- Ni3ZnGa3 [Ia-3d, cubic]: r2SCAN meta-GGA mean Bader effective charge QB of Ni -0.38 e, mean Bader effective charge QB of Zn 0.29 e, mean Bader effective charge QB of Ga 0.28 e
- La2AgAu [Pmc2_1, orthorhombic]: r2SCAN meta-GGA spectral width of the hyperbolic regime 0.00 eV, mean imaginary part of the interband dielectric function from 800 to 2500 nm 44